First-principles data

L12 LuPt3 [Pm-3m], r2SCAN structure by r2SCAN + SOC -> product ρλ of resistivity and mean free path (constant mean free path) 11.2 ×10⁻¹⁶ Ω m²
Ir3Sn7 [Im-3m], r2SCAN structure by LAK (remark: its Fermi surface is small, so slight doping could change this greatly) -> product ρλ of resistivity and mean free path (constant mean free path) 507 ×10⁻¹⁶ Ω m²
rock-salt YAs, crystal structure from r2SCAN by DFT (r2SCAN) -> product ρλ of resistivity and mean free path (constant mean free path) 103 ×10⁻¹⁶ Ω m²
CsCl-type YAu, crystal structure from r2SCAN by DFT (PBEsol) -> product ρλ of resistivity and mean free path (constant mean free path) 12.3 ×10⁻¹⁶ Ω m²
CuBe [Pm$\bar{3}$m, #221] by TASK (remark: not checked against measurements) -> product ρλ of resistivity and mean free path (constant mean free path) 6.34 ×10⁻¹⁶ Ω m²
CaPb [P4/mmm], r2SCAN structure by LAK (remark: the lattice has imaginary phonons at 295 K in one or more functionals) -> product ρλ of resistivity and mean free path (constant mean free path, along a) 11.2 ×10⁻¹⁶ Ω m², product ρλ of resistivity and mean free path (constant mean free path, along c) 35.5 ×10⁻¹⁶ Ω m², product ρλ of resistivity and mean free path (constant mean free path, from the conductivity's mean over directions) 14.5 ×10⁻¹⁶ Ω m²
Lu$_{3}$Ir [Pnma, #62], structure optimized with r2SCAN, axes chosen so that b > a > c by DFT (PBEsol) -> product ρλ of resistivity and mean free path (constant mean free path, along a) 29.1 ×10⁻¹⁶ Ω m², product ρλ of resistivity and mean free path (constant mean free path, along b) 26.7 ×10⁻¹⁶ Ω m², product ρλ of resistivity and mean free path (constant mean free path, along c) 25.6 ×10⁻¹⁶ Ω m², product ρλ of resistivity and mean free path (constant mean free path, from the conductivity's mean over directions) 27.1 ×10⁻¹⁶ Ω m²
LiPd [P$\bar{6}$m2, #187], crystal structure from r2SCAN by hybrid DFT (HSE06) -> product ρλ of resistivity and mean free path (constant mean free path, along a) 9.49 ×10⁻¹⁶ Ω m², product ρλ of resistivity and mean free path (constant mean free path, along c) 32.6 ×10⁻¹⁶ Ω m², product ρλ of resistivity and mean free path (constant mean free path, from the conductivity's mean over directions) 12.4 ×10⁻¹⁶ Ω m²
Y$_{2}$Ni$_{2}$In [P4/mbm, #127], crystal structure from r2SCAN by r2SCAN + SOC -> product ρλ of resistivity and mean free path (constant mean free path, along a) 18.1 ×10⁻¹⁶ Ω m², product ρλ of resistivity and mean free path (constant mean free path, along c) 12.6 ×10⁻¹⁶ Ω m², product ρλ of resistivity and mean free path (constant mean free path, from the conductivity's mean over directions) 15.8 ×10⁻¹⁶ Ω m²
Ca2Pt2In [C2/c], r2SCAN structure, axes b < c < a by hybrid DFT (HSE06) -> product ρλ of resistivity and mean free path (constant mean free path, from the conductivity's mean over directions) 32.8 ×10⁻¹⁶ Ω m²
body-centered cubic Li by r2SCAN + SOC (remark: not checked against measurements) -> product ρλ of resistivity and mean free path (constant mean free path) 9.66 ×10⁻¹⁶ Ω m²
SrIn [Fdd2, #43], structure optimized with r2SCAN, axes chosen so that b > a > c by DFT (r2SCAN) (remark: its Fermi surface is small, so slight doping could change this greatly) -> product ρλ of resistivity and mean free path (constant mean free path, along a) 106 ×10⁻¹⁶ Ω m², product ρλ of resistivity and mean free path (constant mean free path, along b) 190 ×10⁻¹⁶ Ω m², product ρλ of resistivity and mean free path (constant mean free path, along c) 249 ×10⁻¹⁶ Ω m², product ρλ of resistivity and mean free path (constant mean free path, from the conductivity's mean over directions) 160 ×10⁻¹⁶ Ω m²
LiRuGa$_{2}$ [Fm$\bar{3}$m, #225] by DFT (r2SCAN) (remark: not checked against measurements) -> product ρλ of resistivity and mean free path (constant mean free path) 8.77 ×10⁻¹⁶ Ω m²
Nb$_{2}$Be$_{17}$ [R$\bar{3}$m, #166], crystal structure from r2SCAN by DFT (r2SCAN) -> product ρλ of resistivity and mean free path (constant mean free path, along a) 15.7 ×10⁻¹⁶ Ω m², product ρλ of resistivity and mean free path (constant mean free path, along c) 14.1 ×10⁻¹⁶ Ω m², product ρλ of resistivity and mean free path (constant mean free path, from the conductivity's mean over directions) 15.1 ×10⁻¹⁶ Ω m²
Lu$_{2}$Ir$_{3}$Si$_{5}$ [Ibam, #72], structure optimized with r2SCAN, axes chosen so that b > a > c by r2SCAN + SOC -> product ρλ of resistivity and mean free path (constant mean free path, along a) 36.8 ×10⁻¹⁶ Ω m², product ρλ of resistivity and mean free path (constant mean free path, along b) 33.9 ×10⁻¹⁶ Ω m², product ρλ of resistivity and mean free path (constant mean free path, along c) 36.2 ×10⁻¹⁶ Ω m², product ρλ of resistivity and mean free path (constant mean free path, from the conductivity's mean over directions) 35.6 ×10⁻¹⁶ Ω m²
Ag$_{2}$BiO$_{3}$ [Pnna, #52], crystal structure from r²SCAN, cell edges a, b, c in order of increasing length by LAK (remark: its Fermi surface is small, so slight doping could change this greatly) -> product ρλ of resistivity and mean free path (constant mean free path, along a) 348 ×10⁻¹⁶ Ω m², product ρλ of resistivity and mean free path (constant mean free path, along b) 100 ×10⁻¹⁶ Ω m², product ρλ of resistivity and mean free path (constant mean free path, along c) 383 ×10⁻¹⁶ Ω m², product ρλ of resistivity and mean free path (constant mean free path, from the conductivity's mean over directions) 194 ×10⁻¹⁶ Ω m²
Pt$_{5}$AgSi [P4/mmm, #123] by DFT (PBEsol) (remark: not checked against measurements) -> product ρλ of resistivity and mean free path (constant mean free path, along a) 8.06 ×10⁻¹⁶ Ω m², product ρλ of resistivity and mean free path (constant mean free path, along c) 8.19 ×10⁻¹⁶ Ω m², product ρλ of resistivity and mean free path (constant mean free path, averaged over directions) 8.11 ×10⁻¹⁶ Ω m²
La$_{2}$Ni$_{2}$Zn [Immm, #71], crystal structure from r²SCAN, cell edges a, b, c in order of increasing length by DFT (r2SCAN) -> product ρλ of resistivity and mean free path (constant mean free path, along a) 12.4 ×10⁻¹⁶ Ω m², product ρλ of resistivity and mean free path (constant mean free path, along b) 14.7 ×10⁻¹⁶ Ω m², product ρλ of resistivity and mean free path (constant mean free path, along c) 24.6 ×10⁻¹⁶ Ω m², product ρλ of resistivity and mean free path (constant mean free path, from the conductivity's mean over directions) 15.8 ×10⁻¹⁶ Ω m²
Li$_{2}$Pt [P6/mmm, #191] by TASK (remark: not checked against measurements; the lattice has imaginary phonons at 295 K in one or more functionals) -> product ρλ of resistivity and mean free path (constant mean free path, along a) 27.8 ×10⁻¹⁶ Ω m², product ρλ of resistivity and mean free path (constant mean free path, along c) 6.67 ×10⁻¹⁶ Ω m², product ρλ of resistivity and mean free path (constant mean free path, averaged over directions) 13.5 ×10⁻¹⁶ Ω m²
ZrTi2H4 [Fd-3m], r2SCAN structure by DFT (PBEsol) (remark: its Fermi surface is small, so slight doping could change this greatly) -> product ρλ of resistivity and mean free path (constant mean free path) 162 ×10⁻¹⁶ Ω m²
ScAgSn [P$\bar{6}$2m, #189], crystal structure from r2SCAN by DFT (PBEsol) -> product ρλ of resistivity and mean free path (constant mean free path, along a) 86.5 ×10⁻¹⁶ Ω m², product ρλ of resistivity and mean free path (constant mean free path, along c) 38.8 ×10⁻¹⁶ Ω m², product ρλ of resistivity and mean free path (constant mean free path, from the conductivity's mean over directions) 61.4 ×10⁻¹⁶ Ω m²
hexagonal Laves phase ReBe$_{2}$ by RPBE (remark: not checked against measurements) -> product ρλ of resistivity and mean free path (constant mean free path, along a) 11.2 ×10⁻¹⁶ Ω m², product ρλ of resistivity and mean free path (constant mean free path, along c) 7.65 ×10⁻¹⁶ Ω m², product ρλ of resistivity and mean free path (constant mean free path, averaged over directions) 9.70 ×10⁻¹⁶ Ω m²
NaTl [Fd$\bar{3}$m, #227], crystal structure from r2SCAN by DFT (PBEsol) (remark: the lattice has imaginary phonons at 295 K in one or more functionals) -> product ρλ of resistivity and mean free path (constant mean free path) 22.6 ×10⁻¹⁶ Ω m²
Na$_{2}$Li$_{5}$Sn$_{4}$ [R$\bar{3}$m, #166], crystal structure from r2SCAN by LAK -> product ρλ of resistivity and mean free path (constant mean free path, along a) 25.1 ×10⁻¹⁶ Ω m², product ρλ of resistivity and mean free path (constant mean free path, along c) 543 ×10⁻¹⁶ Ω m², product ρλ of resistivity and mean free path (constant mean free path, from the conductivity's mean over directions) 36.8 ×10⁻¹⁶ Ω m²